Computed values

- Ca2 Pt1 Zn1 (Amm2): PET-OMAD-S (machine-learned potential) enthalpy of formation -0.61 eV per atom
- GaAl4PSb4 (R3m): WC (remark: doubtful: it includes the strain energy of another functional's geometry) enthalpy of formation -0.19 eV per atom
- Al1 La5 (Cmmm): DFT-HSE06 (remark: doubtful: it includes the strain energy of another functional's geometry) enthalpy of formation -0.10 eV per atom
- Cd1 Pb1 Sn2 Te4 (C2/m): DFT-PBEsol enthalpy of formation -0.29 eV per atom